DFT results

BeMg4SSe4 (R3m); PET-OMat-S (machine-learned potential); GH 17.98 GPa; modulus of elasticity (Hill average) 48.18 GPa; stiffness matrix element C11 75.63 GPa; stiffness matrix element C12 36.63 GPa; stiffness matrix element C13 32.52 GPa; stiffness matrix element C33 97.28 GPa
KAsTe2 (R3m); PET-MAD-S 1.6+D3(BJ) (machine-learned potential); GH 17.26 GPa; modulus of elasticity (Hill average) 44.10 GPa; stiffness matrix element C11 53.39 GPa; stiffness matrix element C12 23.78 GPa; stiffness matrix element C13 21.18 GPa; stiffness matrix element C33 58.15 GPa